First-principles data

tetragonal zirconium orthosilicate (ZrSiO₄) (space group I4₁/amd), Nᵢ defect; DD-RSH-CAM (remark: the guest may have taken a host atom's site; this charge state isn't settled); shortest N–Si bond length, q = -3: 1.65 Å